Simulation summary

- diamond-cubic Ge [Fd-3m], Al on Ge's site next to interstitial F, at the measured lattice, charge 0, C1 but nearly Cs symmetry, local vibrational mode: the 2nd highest of 4, an asymmetric Ge-Al-Ge stretch: r2SCAN (remark: the cell may be too small) vibration angle of the defect's Al atom from a ⟨111⟩ direction 25 deg